formula & case & method & vertical ionization energy [eV] & adiabatic ionization potential [eV] \\
\hline
gaseous BH(tBu)2 & name: bis(tert-butyl)borane & B2GP-PLYP-D3(BJ)//ωB97X-D3(BJ) & 9.46 & 8.81 \\